Calculated properties

compound & symmetry & case & functional & remark & relative energy ΔE with respect to the most favorable terrace site [eV] \\
\hline
titanium nitride TiN & #225 & atomic N adsorbate on the (100)-oriented surface, (501) vicinal, unreconstructed, [010] step direction, terrace width 10.5 Å, 1 N/8.4 Å of step, N at step with 1 Ti(foot) + 1 Ti(edge) neighbours & PBEsol & not checked against measurements & -1.57 \\
Co & #225 & atomic H adsorbate on the (111)-oriented surface, unreconstructed vicinal (332), B steps (close-packed, triangular microfacet), 11.3 Å terraces, H in the hcp hollow at the step, one per 7.3 Å of step, bonded to 2 terrace and 1 step-edge Co & PBEsol & not checked against measurements & 0.06 \\
Cu & #225 & atomic Br adsorbate on the (111)-oriented surface, unreconstructed (557) vicinal, 12.4 Å wide terraces bounded by close-packed A steps (square microfacets), Br in mid-terrace hcp hollows with 3 bonds to terrace Cu, adsorbates 7.6 Å apart parallel to the steps & PBEsol & not checked against measurements & 0.04 \\
Ru & P63/mmc & adsorbed atomic S on the (0001) surface, unreconstructed, with the A step (close-packed, with a square microfacet), on the vicinal (01-19) surface with terraces 10.5 Å wide on average, between A and B steps in turn, one S per 8.1 Å of step, with S in the terrace's middle, in an fcc hollow, bonded to 3 Ru of the terrace & r2SCAN+rVV10 on rescaled PBEsol geometries & not checked against measurements & 0.15 \\